formula & functional & remark & one-step activation enthalpy at 298 K [kJ/mol] \\
\hline
the gas-phase reaction InH2(NHtBu) → InH + tBuNH2 & CCSD(T)//PBE0-D3(BJ) & not checked against measurements & 189.5 \\